Computed values

Calculations on a surface Cu atom (bonded to O, and to C of the adsorbate; 0.6 Å below the adsorbate-free surface's top heavy atom) beside reacted Hf(MeCp)2Me(OMe) (split into C13H17HfO (on O) and CH3 (on Cu)) on bare, unpassivated (111) Cu2O (at a coverage of 0.81/nm²) with PBEsol ΔSCF on r²SCAN+rVV10 geometries (remark: its lab check passed, but had no case like this; another termination may be more stable; the surface is metastable, as it has a lower form; includes a rearrangement of the slab; its calibration, in a metal, may not carry over; other products may be lower; less sure for a transition metal in a compound) yield a core-level Cu 2p3/2 binding energy (from the vacuum level of the adsorbate-free surface, calibrated to one measured line) of 937.45 eV.
With r²SCAN ΔSCF on r²SCAN+rVV10 geometries, we obtain for a surface Cu atom (bonded to 8 Cu, and to As of the adsorbate; 0.1 Å above the adsorbate-free surface's top heavy atom) beside intact adsorbed AsH3 on adsorbate-free Cu(100) (at a coverage of 0.99/nm²) (remark: its lab check passed, but had no case like this) a core-level Cu 2p3/2 binding energy (from the Fermi level, calibrated to one measured line) of 932.85 eV, a core-level Cu 2p3/2 binding-energy shift (relative to the substrate's own line) of 0.05 eV, an initial-state part of the Cu 2p3/2 shift (relative to the substrate's own line) of -0.02 eV and a final-state (screening) part of the Cu 2p3/2 shift (relative to the substrate's own line) of 0.07 eV.